Computed values

| compound | space group | functional | total energy with respect to the Pa-3 structure [meV per atom] |
|---|---|---|---|
| carbon dioxide | Pbcn | r2SCAN+D3(BJ)-ATM | 13.12 |
| zinc peroxide | P4_2/mnm | PET-OMAD-S (machine-learned potential) | 522.6 |